Compound & Space group & System & Theory & DOS near E$_{F}$ (about ±0.4 eV) [states/eV per atom] \\
\hline
Ni$_{2}$AgS$_{4}$ (nickel silver sulfide) & P2/m & - & mTASK & 0.259 \\
HfNb$_{2}$Pd$_{15}$Si$_{3}$ (hafnium niobium palladium silicide) & Cmmm & -1.6% uniaxial strain along [010] & HSE06 & 0.439 \\